First-principles data

crystal; symmetry; system; experiment; theory; remark; calculated electronic band gap [eV]
chalcopyrite AISe; -; -; band gap 1.18 eV; HISS; -; 1.25
SrPb₂Br₅Cl; Cm; -; -; hybrid DFT (HSE06); -; 4.33
V₂Al; Cmcm; ε_biax = +2% in the (010) plane; -; hybrid DFT (HSE06); -; 0.00
AgCu₂Pt; Ama2; -; -; DFT (r2SCAN); -; 0.00
1T-ZrTe2; P-3m1; +3% uniaxial strain along [11-20]; -; BEEF-vdW; -; 0.00
Mg₅ZnO₆; R32; ε_biax = -0.5% in the (0001) plane; -; DFT (PBEsol); -; 2.72
RbTcF6; Fm-3m; +3% biaxial strain in the (110) plane; -; hybrid DFT (HSE06); doubtful; 2.15
YRuGeSi₂; Fmm2; -; -; hybrid DFT (HSE06); -; 0.00